Task: estimate the HSE result for ScInF6 (#225).
Answer: calculated band gap 8.3 eV

Task: estimate the DSH result for Cd3Zn2S5 (R3m).
Answer: calculated band gap 2.8 eV

Q: What does r²SCAN0 give for Cd3HgS2Te2 (P3m1) (at 6 GPa)?
A: The calculated band gap is 1.5 eV.

Task: estimate the HSE12 result for PbZn3Se3Te (#160).
Answer: calculated band gap 0.8 eV